{"formula": "Ca₄Ga₇AlO₁₆", "sg": "#6", "xc": "DFT-HSE06", "calculated Eg (with SOC) [eV]": 5.35}
{"formula": "Lu₄Ta₁₂O₃₅S", "sg": "#1", "xc": "r2SCANh", "calculated Eg (with SOC) [eV]": 3.20, "crystal density [g/cc]": 9.02, "decomposition energy (negative if stable) [meV/atom]": 36}
{"formula": "Ba23PbMo8O48", "sg": "P-1", "xc": "HSEsol", "calculated Eg (with SOC) [eV]": 2.66, "crystal density [g/cc]": 6.29, "decomposition energy (negative if stable) [meV/atom]": 33}
{"formula": "Tl32BiO3(PO4)(P2O7)7", "sg": "P3m1", "xc": "DFT-HSE06", "calculated Eg (with SOC) [eV]": 2.17}
{"formula": "Ca₂₃GeSb₈(BO₃)₈", "sg": "#143", "xc": "r2SCANh", "calculated Eg (with SOC) [eV]": 1.43, "crystal density [g/cc]": 3.45, "decomposition energy (negative if stable) [meV/atom]": 31}
{"formula": "Ni₂TiRe₂TeO₁₄", "sg": "#143", "xc": "r2SCAN+U+rVV10", "calculated Eg (with SOC) [eV]": 2.77}
{"formula": "Cu₆Cd₅PtAl₆S₁₈", "sg": "#8", "xc": "r2SCANh", "calculated Eg (with SOC) [eV]": 0.85, "crystal density [g/cc]": 4.27, "decomposition energy (negative if stable) [meV/atom]": 79}
{"formula": "Sb32O47Te", "sg": "P1", "xc": "r2SCANh", "calculated Eg (with SOC) [eV]": 2.92, "crystal density [g/cc]": 5.42, "decomposition energy (negative if stable) [meV/atom]": 29}
{"formula": "Cu₉Mg₄Cd₂Sb₃O₁₈", "sg": "#12", "xc": "DFT-HSE06", "calculated Eg (with SOC) [eV]": 2.03}
{"formula": "Li₆Ba₈Ca₂NF₂₃", "sg": "#139", "xc": "DFT-HSE06", "calculated Eg (with SOC) [eV]": 3.53}
{"formula": "Pb₈Zr₅Ti₃O₂₄", "sg": "#6", "xc": "DFT-HSE06", "calculated Eg (with SOC) [eV]": 3.35, "crystal density [g/cc]": 7.87, "decomposition energy (negative if stable) [meV/atom]": 44}
{"formula": "Ag₄Zn₄Sn₃O₁₂", "sg": "#156", "xc": "DFT-HSE06", "calculated Eg (with SOC) [eV]": 1.76, "crystal density [g/cc]": 6.50, "decomposition energy (negative if stable) [meV/atom]": 58}
{"formula": "Ca₇Y₈Mn₈GeNb₈O₄₈", "sg": "#1", "xc": "DFT-HSE06", "calculated Eg (with SOC) [eV]": 3.15}
{"formula": "Mg₆Cd₆Sn₁₂BiP₂₃", "sg": "#1", "xc": "HSEsol", "calculated Eg (with SOC) [eV]": 1.35, "crystal density [g/cc]": 4.38, "decomposition energy (negative if stable) [meV/atom]": 22}
{"formula": "Bi₂Mg₁₆Cd₇Te₂₃", "sg": "#1", "xc": "HSEsol", "calculated Eg (with SOC) [eV]": 0.94, "decomposition energy (negative if stable) [meV/atom]": 55}
{"formula": "Ca8Ge15RuO40", "sg": "Pm", "xc": "r2SCANh", "calculated Eg (with SOC) [eV]": 1.74, "crystal density [g/cc]": 5.18, "decomposition energy (negative if stable) [meV/atom]": 22}
{"formula": "RuC₅₃", "sg": "#216", "xc": "DFT-HSE06", "calculated Eg (with SOC) [eV]": 3.79, "crystal density [g/cc]": 3.91, "decomposition energy (negative if stable) [meV/atom]": 235}
{"formula": "Sn7Ge15IrO44(PO4)", "sg": "P1", "xc": "r2SCANh", "calculated Eg (with SOC) [eV]": 1.61}
{"formula": "Sr₁₂Ca₄BiAs₃Te₁₀", "sg": "#160", "xc": "DFT-HSE06", "calculated Eg (with SOC) [eV]": 1.14}
{"formula": "TlBa₂₄N₈F₂₃", "sg": "#8", "xc": "r2SCANh", "calculated Eg (with SOC) [eV]": 1.04, "crystal density [g/cc]": 5.18, "decomposition energy (negative if stable) [meV/atom]": 80}
{"formula": "Y₁₁AgNb₃ReO₂₈", "sg": "#1", "xc": "DFT-HSE06", "calculated Eg (with SOC) [eV]": 1.94, "crystal density [g/cc]": 5.72, "decomposition energy (negative if stable) [meV/atom]": 34}
{"formula": "MgZn₈GeF₂₀", "sg": "#12", "xc": "DFT-HSE06", "calculated Eg (with SOC) [eV]": 4.64, "crystal density [g/cc]": 4.59, "decomposition energy (negative if stable) [meV/atom]": 38}
{"formula": "Ga₁₆Al₁₅Si₂As₃₁", "sg": "#160", "xc": "r2SCANh", "calculated Eg (with SOC) [eV]": 1.15, "decomposition energy (negative if stable) [meV/atom]": 24}
{"formula": "Ba₄Ti₁₁O₂₆", "sg": "#1", "xc": "DFT-HSE06", "calculated Eg (with SOC) [eV]": 4.19}
{"formula": "Y₁₅AgTi₁₅MoO₅₆", "sg": "#166", "xc": "DFT-HSE06", "calculated Eg (with SOC) [eV]": 2.35}
{"formula": "Mg₁₂Sb₆ON₁₇", "sg": "#1", "xc": "r2SCANh", "calculated Eg (with SOC) [eV]": 1.23, "crystal density [g/cc]": 4.38, "decomposition energy (negative if stable) [meV/atom]": 60}
{"formula": "Rb2BiNbO6", "sg": "Amm2", "xc": "DFT-HSE06", "calculated Eg (with SOC) [eV]": 0.30}
{"formula": "TlBa₂₂BiTh₈S₅₆", "sg": "#8", "xc": "DFT-HSE06", "calculated Eg (with SOC) [eV]": 1.71}
{"formula": "Ga8Ti8O27S", "sg": "P1", "xc": "DFT-HSE06", "calculated Eg (with SOC) [eV]": 3.66, "crystal density [g/cc]": 4.44, "decomposition energy (negative if stable) [meV/atom]": 80}
{"formula": "La₁₆AuIn₁₅O₄₈", "sg": "#2", "xc": "r2SCANh", "calculated Eg (with SOC) [eV]": 2.41, "crystal density [g/cc]": 7.28, "decomposition energy (negative if stable) [meV/atom]": 22}
{"formula": "Tl₄Sr₈PdNb₁₀WO₄₀", "sg": "#83", "xc": "r2SCANh", "calculated Eg (with SOC) [eV]": 1.93, "crystal density [g/cc]": 6.07, "decomposition energy (negative if stable) [meV/atom]": 24}
{"formula": "PtSn₁₂Ge₁₁O₄₈", "sg": "#65", "xc": "B3LYP", "calculated Eg (with SOC) [eV]": 2.66, "crystal density [g/cc]": 6.69, "decomposition energy (negative if stable) [meV/atom]": 79}